DFT results

crystal  space group  case  functional  remark  result
TiPd2Zn3  P4mm  -  DFT-PBEsol  -  density of states within about 0.2 eV of the Fermi level 0.544 states/eV per atom; spin polarisation near the Fermi level -5.66 %; shear modulus (Hill average) 33.12 GPa; Young's modulus (Hill average) 92.21 GPa; elastic constant C11 152.5 GPa; elastic constant C12 147.7 GPa
Cd2Hg4SeS5  P1  -  SOGGA11  -  formation energy -0.32 eV per atom
Al5Sb3Te3  Pmm2  neutral V_Sb defect (site 2 of 2), 44-atom supercell, elemental reference states  PBEsol+D3(BJ)  doubtful: it includes the strain energy of another functional's geometry  formation energy 3.71 eV
MgHg2Te3(010) slab  Cc  film 6.9 angstroms in thickness  DFT-HSE06  -  mean distance to the nearest neighbour 2.768 Å; distance between the film's outermost nuclei 5.005 Å; shortest distance between two atoms 2.749 Å
TiPdNi4  F-43m  -  DFT-r2SCAN  -  density of states within about 0.4 eV of the Fermi level 1.010 states/eV per atom
ScBiSb2Se6  Cm  isolated sheet, number of layers: 1  r2SCAN+rVV10  -  electron effective mass 0.22 electron masses
HfPt2Ni  P4/mmm  Sc_Hf defect, 1/8 substitution  DFT-r2SCAN  -  lattice constant a 3.933 Å; lattice constant c 3.874 Å; mean distance from the doped site to its 12 nearest neighbours 2.773 Å; change in volume per atom -0.338 %
KCrO2  C2/m  Sn substituting for Cr, 1 in 8  LDA+U  -  largest spin moment on one atom 2.908 μB
CeIrGe3(100) slab  I4mm  film 4.4 angstroms in thickness  DFT-HSE06  doubtful: it includes the strain energy of another functional's geometry  surface energy 1.18 J/m²
Zr2Al  Cmcm  -  DFT-PBEsol  -  volume 20.0 Å³ per atom
Au7Sb3  C2/m  -  DFT-HSE06  -  density of states within about 0.4 eV of the Fermi level 0.307 states/eV per atom
Ta3Nb2Se4  Cm  -  DFT (LDA)  doubtful: it includes the strain energy of another functional's geometry  formation energy -0.62 eV per atom